{"compound": "Pb4La2O7", "space_group": "P-1", "method": "r2SCAN with independent particles and HSE06's gap", "polarization anisotropy of the absorption onset [eV]": 0.78, "ion-clamped dielectric constant within the independent-particle approximation (IPA)": 4.71, "photovoltaic efficiency limit for an absorber thickness of 500 nm [%]": 8.1, "abs. coeff. (589 nm) [per μm]": 0.00}